Calculated properties

extra La atom in porous OSG (SiCOH) with CH3:Si = 2:3, mean over the most stable site of each cell / DFT-r2SCAN (remark: not checked against measurements; the glass is a bond-switching model) / transition level above valence band (+2/+1): 1.59 eV / transition level above valence band (+1/0): 4.82 eV
InGaZnO4 (R3m) with Sn on 25% of the Zn sites (3.1×10²¹ cm⁻³), crystal with Ga and Zn in separate layers, periodic array of neutral dopants, at the undoped r2SCAN lattice, site symmetry m, no spin-orbit coupling / LAK on r²SCAN geometries (remark: not checked against measurements; the host is distorted throughout the cell; another form is close in energy, and other methods may prefer it) / theoretical mean energy of the Sn s level in the gap (above the valence band edge): 2.57 eV / theoretical bottom of the Sn s level in the gap (above the valence band edge): 2.14 eV / theoretical top of the Sn s level in the gap (above the valence band edge): 2.81 eV / filling of the Sn s level in the gap: 100 % / share on Sn of the Sn s level in the gap: 32 %
wurtzite GaN (P63mc, hexagonal), W_Ga defect, charge state +2, total spin 1/2, point group approx. Cs / r²SCAN on HSE06 geometries / net spin on all the Ga atoms: 0.12 electrons / net spin on all the N atoms: 0.20 electrons / net spin on all the W atoms: 0.68 electrons
a-InGaZnO (In:Ga:Zn = 5:1:3), O atom (bonded to 1 Ga and 3 Zn; 2.57 Å from the defect) at interstitial H (charge -1; as H on metal; nearest metals Zn at 1.7 Å, In at 1.9 Å, Zn at 2.5 Å, Ga at 2.9 Å and In at 3.2 Å) / DFT-r2SCAN (remark: not checked against measurements; a learned potential made the glass; usually not the lowest form at this charge; without the cell's charged background, about 0.2 eV higher per unit of positive charge; with the core hole its sign may differ) / initial-state O 1s binding-energy shift (relative to its element's mean in the defect-free film): 0.04 eV / initial-state O 1s binding-energy shift (relative to the same atom without the defect): -0.30 eV
β-Si3N4(0001) with 6.0 NH2/nm² and 6.0 NH/nm², band of the antisymmetric N-H stretch of NH2 bonded to Hf (one mode per cell) at the reacting site before the step N-HfCl2(NH2)* + NH3 → N-HfCl(NH2)2* + HCl (earlier: HfCl4 binds at N-H and loses Cl as HCl, then NH3 replaces the grafted group's Cl with NH2, releasing HCl), lateral cell size 1.5 nm² / DFT-PBEsol (remark: not checked against measurements) / infrared intensity (per cell, field normal to the surface): 0.2 km/mol
reaction Mo(N(CH3)2)4* → Mo(CH3NCH2)(N(CH3)2)3* + H* on Mo(321) precovered with 10.8 H per nm², simulation cell of 1.67 nm² in the surface plane / optB88-vdW//rev-vdW-DF2 (remark: the same calculation in rev-vdW-DF2 missed its lab check on clean surfaces' barriers; the barrier may be too low, as DFT didn't follow the whole path) / activation barrier from the adsorbed reactant: 0.61 eV / energy of the transition state relative to the gas-phase reactant: -2.19 eV / energy of the transition state less that on the clean surface, both relative to the gas: 1.55 eV
4H-SiC (P63mc), S on C's site next to a vacancy of C, on the hexagonal site of C and the quasi-cubic site of C, net spin 0 μB at charge +2 and 1 μB at charge +1 / HISS (remark: such barriers missed their lab check, and real ones can be far lower) / Marcus capture barrier (electron capture at charge +2): 0.33 eV / classical capture barrier from the configuration-coordinate curves (hole capture at charge +1): 0.80 eV / Marcus capture barrier (hole capture at charge +1): 0.31 eV
amorphous Ga-Zn oxide (Ga:Zn = 1:2), O atom (bonded to 1 Ga and 3 Zn; 3.76 Å from the defect) at an O vacancy holding one H (charge -1; as H on metal; the missing O was bonded to 1 Ga and 2 Zn; nearest metals Zn at 1.3 Å, Zn at 2.0 Å, Ga at 2.7 Å, Ga at 3.2 Å and Ga at 3.4 Å) / HSE06 on r²SCAN geometries (remark: such values missed their lab check; a learned potential made the glass; metals trap two of the electrons, and in HSE06 such forms are almost never as stable as charge +1) / quadrupole coupling C_Q of ¹⁷O: -2.70 MHz
a-InGaO (In:Ga = 1:2), In atom (bonded to 6 O; to 5 O without the defect; 3.64 Å from the defect) at interstitial H (charge -1; as H on metal; nearest metals Ga at 1.7 Å, In at 1.9 Å, Ga at 3.0 Å, Ga at 3.3 Å and In at 3.3 Å) / HSE06 on r²SCAN geometries (remark: such values missed their lab check, which had only other elements; a learned potential made the glass; usually not the lowest form at this charge; the sign means little, as η is near 1) / quadrupole coupling C_Q of ¹¹⁵In: 131 MHz
aqueous cleavage of the Si-P bond in Si(OH)3-PH2 (cluster model of phosphorus-doped silicon) by HF2⁻, 3 added explicit waters, c(etchant) = 1 mol/L, along the associative path / PBE0-D3(BJ)/SMD//B3LYP-D4 (remark: this method missed its lab check; the change with temperature is unreliable) / log10 of the Eyring rate per bond in s⁻¹ (80 °C, 1 mol/L of etchant): 3.6
θ-TaN(0001), with a full layer of NH in the places of the next N, reaction N-Ta(NMe2)4* + H → N-Ta(NMe2)3(NMeCH2)* + H2 (hydrogen abstraction by a radical; following N-H* + Ta(NMe2)5 → N-Ta(NMe2)4* + HNMe2; the grafted Ta is bonded to one N of the surface), 0.89 nm² cell / r²SCAN+rVV10 / Bader charge of the reacting C atom at the transition state: 0.34 e
Al7BN8 (Cm, monoclinic), Pt_Al defect, chemically ordered alloy, 4b position with a first shell of 4 N at a mean radius of 1.90 Å, growth most favourable to this defect, μ − μ_element = -0.25 eV for Pt and -2.23 eV for Al / r²SCAN with HSE06 band edges (remark: the host itself is unstable; the chemical potentials are unsure; not checked against measurements) / formation energy with Fermi level at valence band top (charge +2): 1.60 eV / formation energy with Fermi level at valence band top (charge +1): 2.41 eV / formation energy with Fermi level at valence band top (charge 0): 4.58 eV / formation energy with Fermi level at valence band top (charge -1): 7.37 eV / formation energy with Fermi level at valence band top (charge -2): 10.66 eV / formation energy with Fermi level in mid gap: 4.58 eV
Cl transfer to the surface (MoCl5* → MoCl4* + Cl*) on the Si-terminated (112) slab of tetragonal MoSi2 with a preadsorbed I layer of 5.6 atoms nm⁻², simulation cell of 1.24 nm² in the surface plane / harmonic transition-state theory on RPBE//rev-vdW-DF2 (remark: the surface itself rearranges; the layer rearranges into a higher form than its reference, and a lower one may exist; the search may have missed a lower arrangement of the layer; the reactant is unbound in this method, so this means little) / log10 of the forward rate constant in s⁻¹ (200 °C): -1.3 / log10 of the forward rate constant in s⁻¹ (300 °C): 1.0 / log10 of the forward rate constant in s⁻¹ (400 °C): 2.6
Si–Si bond breaking in SiH3–SiH3 by the F⁻ ion in aqueous medium, a molecular cluster model of silicon, 6 added explicit waters, c(etchant) = 1 mol/L, along the associative path / DLPNO-CCSD(T)/CBS//B3LYP-D4 plus ωB97M-V/SMD solvation (remark: this method missed its lab check; rough, as its top isn't a saddle) / Gibbs energy barrier at 25 °C (largest rise from the reactants or any minimum reached first): 86.5 kJ/mol / log10 of the Eyring rate per bond in s⁻¹ (25 °C, 1 mol/L of etchant): -2.4
bare (110) face of RuAl, surface Ru atom (bonded to 6 Al and 4 Ru, and to 2 C of the adsorbate; 0.2 Å above the adsorbate-free surface's top heavy atom) beside intact adsorbed NiCp2, surface coverage 1.00 nm⁻² / r²SCAN ΔSCF on r²SCAN+rVV10 geometries (remark: its lab check passed, but had no case like this; partly dissociated, with a bond stretched by over 18%) / core-level Ru 3d5/2 binding-energy shift (relative to the substrate's own line): 0.33 eV / initial-state part of the Ru 3d5/2 shift (relative to the substrate's own line): 0.31 eV / final-state (screening) part of the Ru 3d5/2 shift (relative to the substrate's own line): 0.02 eV
clean (2×2)-reconstructed InAs(111)B surface, reaction As4(g) → As4* (adsorption of a growth species), 1.92 nm² slab cell / RPBE//r²SCAN+rVV10 (remark: not checked against measurements) / adsorption energy (negative if bound): 0.22 eV
cubic Y2O3 (Ia-3, cubic), Ni_Y defect, 6-coordinate Y site, mean Y–O bond length 2.28 Å, spin-only moments 2 μB (charge -1) and 1 μB (charge -2), charge -2 in a higher-lying local minimum / DFT-HSE06 (remark: from an extrapolated curve; such values missed their lab check) / relaxation energy (charge -2, from the geometry of charge -1): 1.75 eV
bare (100) face of MgO, surface Mg atom (bonded to 5 O; 2.2 Å below the adsorbate-free surface's top heavy atom) beside the adsorbed product of the step Si2Cl6 → SiCl3* + SiCl3* (SiCl3 = trichlorosilyl), surface coverage 0.71 nm⁻² / r²SCAN+rVV10 (remark: the product may have lower forms) / shortest bond length Mg-O: 2.00 Å / longest bond length Mg-O: 2.07 Å
Ag on Ta's site in amorphous Ir45Ta55, mean over sites / RPBE on r²SCAN geometries (remark: not checked against measurements; a learned potential made the glass; only 2 sites gave a value) / substitution energy (against bulk Ag and bulk Ta): 1.67 eV
Re (P63/mmc, hexagonal), unsupported Ø 1.05 nm nanowire with [10-10] axial orientation, made, 28 atoms per unit cell / PBEsol on rescaled r²SCAN geometries (remark: not checked against measurements) / excess energy over the bulk crystal (0 K): 1.304 eV/atom / excess energy per nominal surface area (0 K): 3.75 J/m²
germanium dangling bond with two Ge neighbors and one O neighbor, near the interface between Ge(001) and HfO2, 0.4 Å into the Ge from interface 2, the lower (001) face of Ge against HfO2, total charge 0, reaction: Ge• + H2O → Ge-OH + H / r²SCAN+rVV10 (remark: one path at one site in one model; the released atom ends up bonded, not free; may include a change elsewhere in the stack; the climb out of an intermediate well exceeds this barrier; more than one step, with one saddle converged; not checked against measurements) / reverse barrier: 0.23 eV
Ir (Fm-3m), randomly placed W atoms on Ir sites, 12.0 per 100 lattice sites / DFT-PBEsol / root-mean-square displacement of the atoms from their lattice sites: 0.04 Å / largest principal strain against the perfect crystal at equal volume (in any cell, uncertain by up to 2 points): 0.1 %
a-InGaO (In:Ga = 1:1), In atom (bonded to 6 O; 2.61 Å from the defect) at interstitial H (charge +1; as a hydroxyl; nearest metals Ga at 2.4 Å, Ga at 2.5 Å, In at 2.6 Å, In at 2.6 Å and In at 2.7 Å) / DFT-r2SCAN (remark: not checked against measurements; a learned potential made the glass; without the cell's charged background, about 0.2 eV higher per unit of positive charge; with the core hole its sign may differ) / initial-state In 1s binding-energy shift (relative to its element's mean in the defect-free film): -0.45 eV / initial-state In 1s binding-energy shift (relative to the same atom without the defect): 0.08 eV
a single Bi adatom at a B step (with a triangular microfacet) of Cu(111) / transition-state theory on PBEsol with r²SCAN+rVV10's prefactor (remark: the same calculation in r2SCAN+rVV10 missed its lab check on barriers) / rate per path of descending the step by a hop (25 °C): 7.8 s⁻¹ / rate per path of descending the step by a hop (100 °C): 1200 s⁻¹ / rate per path of descending the step by a hop (250 °C): 390000 s⁻¹ / rate per path of descending the step by a hop (400 °C): 9.4e+06 s⁻¹